1. hydroxylated α-cristobalite SiO2(101) (single silanols, 4.9 OH/nm²), reaction O-SiF3* + H2O → O-SiF2(OH)* + HF (co-reactant's ligand exchange; following O-H* + SiF4 → O-SiF3* + HF; the grafted Si is bonded to one O of the surface), cell area 1.63 nm²: r²SCAN+rVV10 lower limit on ν_i of the TS imaginary mode 557 cm-1